First-principles data

We ran r2SCAN+U on rodolicoite (FePO4) and found that its mass density is 3.02 g cm⁻³ and its energy relative to the most stable decomposition products is 16 meV per atom. In experiments on FePO4 (P3121), the density is 3.02 g/cm³ (α, trigonal).

We ran r2SCAN+rVV10 on tetragonal lithium lanthanum chloride (LiLaCl4) (I41/a) and found that its mass density is 3.27 g cm⁻³, its energy relative to the most stable decomposition products is 23 meV per atom and its crystal binding energy relative to isolated atoms is 4.45 eV/atom.

We ran r2SCAN on monoclinic GaGeO3 (C2/c) and found that its mass density is 5.20 g cm⁻³, its energy relative to the most stable decomposition products is 254 meV per atom and its crystal binding energy relative to isolated atoms is 4.66 eV/atom.

We ran r2SCAN on orthorhombic ruthenium boride (RuB2) (Pmmn) and found that its mass density is 7.58 g cm⁻³, its energy relative to the most stable decomposition products is -14 meV per atom, its crystal binding energy relative to isolated atoms is 6.54 eV/atom and its N(E_F) is 0.18 per eV per atom. In the lab, it shows a density of 7.567 g/cm³ (X-ray).

When tetragonal ordered Mg0.2Cd0.8Te (I-4) is calculated with r2SCAN+rVV10, the mass density is 5.38 g cm⁻³, the energy relative to the most stable decomposition products is 2 meV per atom and the crystal binding energy relative to isolated atoms is 2.58 eV/atom.

We ran r2SCAN+rVV10 on beta-NaFeO2-type MgSiN2 and found that its mass density is 3.16 g cm⁻³, its energy relative to the most stable decomposition products is -215 meV per atom and its crystal binding energy relative to isolated atoms is 5.48 eV/atom. When it is measured, the density is 3.14 g/cm³ (ceramic, 300 K).

We ran r2SCAN on hexagonal lead tantalum selenide (PbTaSe2) (P-6m2) and found that its mass density is 9.68 g cm⁻³, its energy relative to the most stable decomposition products is 74 meV per atom, its crystal binding energy relative to isolated atoms is 4.63 eV/atom and its N(E_F) is 0.38 per eV per atom.

We ran r2SCAN+rVV10 on monoclinic calcium lead titanium oxide (Ca3PbTi4O12) (Pm) and found that its mass density is 5.18 g cm⁻³, its energy relative to the most stable decomposition products is 17 meV per atom and its crystal binding energy relative to isolated atoms is 6.45 eV/atom.

When tetragonal palladium bismuth selenide (Pd5BiSe2) (I4/mmm) is calculated with vdW-DF3-opt2, the mass density is 9.86 g cm⁻³, the energy relative to the most stable decomposition products is 37 meV per atom and the N(E_F) is 0.55 per eV per atom.

When Mo2CrIr5 (Amm2) is calculated with r2SCAN, the mass density is 17.55 g cm⁻³, the energy relative to the most stable decomposition products is 47 meV per atom, the crystal binding energy relative to isolated atoms is 6.58 eV/atom and the N(E_F) is 0.63 per eV per atom.

When TaSi (Pnma) is calculated with r2SCAN, the mass density is 11.45 g cm⁻³, the energy relative to the most stable decomposition products is 150 meV per atom, the crystal binding energy relative to isolated atoms is 6.74 eV/atom and the N(E_F) is 0.47 per eV per atom.

We ran r2SCAN on La5Se7 (C2/m) and found that its mass density is 5.68 g cm⁻³, its energy relative to the most stable decomposition products is 21 meV per atom, its crystal binding energy relative to isolated atoms is 5.43 eV/atom and its N(E_F) is 0.16 per eV per atom.

We ran r2SCAN on LiEuSn (Pnma) and found that its mass density is 5.84 g cm⁻³, its energy relative to the most stable decomposition products is 20 meV per atom, its crystal binding energy relative to isolated atoms is 2.97 eV/atom and its N(E_F) is 1.06 per eV per atom.

When orthorhombic Au2SiO3 (Cmcm) is calculated with r2SCAN, the mass density is 8.61 g cm⁻³, the energy relative to the most stable decomposition products is 268 meV per atom and the crystal binding energy relative to isolated atoms is 4.62 eV/atom.

When tetragonal intermetallic ScCuGa5 (P4/mmm) is calculated with r2SCAN, the mass density is 6.51 g cm⁻³, the energy relative to the most stable decomposition products is 30 meV per atom, the crystal binding energy relative to isolated atoms is 3.46 eV/atom and the N(E_F) is 0.35 per eV per atom.

When monoclinic HfS2I2 (C2/m) is calculated with r2SCAN+D4, the mass density is 5.19 g cm⁻³ and the energy relative to the most stable decomposition products is 35 meV per atom.

When orthorhombic Y2B3C2 (Cmmm) is calculated with r2SCAN, the mass density is 4.59 g cm⁻³, the energy relative to the most stable decomposition products is 3 meV per atom and the N(E_F) is 0.29 per eV per atom.

When hexagonal calcium iridium oxide (Ca2IrO4) (P-62m) is calculated with r2SCAN, the mass density is 6.65 g cm⁻³, the energy relative to the most stable decomposition products is 44 meV per atom, the crystal binding energy relative to isolated atoms is 5.48 eV/atom and the N(E_F) is 0.18 per eV per atom.

When orthorhombic titanium rhodium arsenide (TiRhAs) (Pnma) is calculated with r2SCAN, the mass density is 8.36 g cm⁻³, the energy relative to the most stable decomposition products is 53 meV per atom, the crystal binding energy relative to isolated atoms is 5.29 eV/atom and the N(E_F) is 0.14 per eV per atom.

We ran r2SCAN on Ho4Mn3RuSi4 (P-4m2) and found that its mass density is 7.67 g cm⁻³, its energy relative to the most stable decomposition products is 4 meV per atom and its N(E_F) is 0.48 per eV per atom.

When hexagonal intermetallic TbZnSn (P63/mmc) is calculated with r2SCAN, the mass density is 8.21 g cm⁻³, the energy relative to the most stable decomposition products is -69 meV per atom and the N(E_F) is 0.15 per eV per atom.

When Lu2ZrO5 (C2/m) is calculated with r2SCAN, the mass density is 8.21 g cm⁻³, the energy relative to the most stable decomposition products is 91 meV per atom and the crystal binding energy relative to isolated atoms is 7.31 eV/atom.

We ran r2SCAN on Cd2Sn2Sb3P (C2) and found that its mass density is 5.51 g cm⁻³, its energy relative to the most stable decomposition products is 19 meV per atom, its crystal binding energy relative to isolated atoms is 2.55 eV/atom and its N(E_F) is 0.00 per eV per atom.

We ran r2SCAN+rVV10 on tetragonal strontium lanthanum telluride (Sr4LaTe5) (I4/m) and found that its mass density is 5.20 g cm⁻³, its energy relative to the most stable decomposition products is 32 meV per atom, its crystal binding energy relative to isolated atoms is 4.42 eV/atom and its N(E_F) is 0.32 per eV per atom.